Simulation summary

formula & space group & case & theory & magnetic moment per atom [μB/atom] \\
\hline
tetragonal AgTbTe$_2$ & #113 & at a pressure of 1.5 GPa & hybrid DFT (HSE06) & 0.00 \\
hexagonal RhPt$_3$ & #187 & in the Pt$_3$Au lattice & r²SCAN+rVV10 & 0.63 \\